DFT results

tetragonal AlBN₂ (P4̄m2), +1.5% shear strain between [001] and [100]
functional: DFT-PBEsol
me*: 0.41 m₀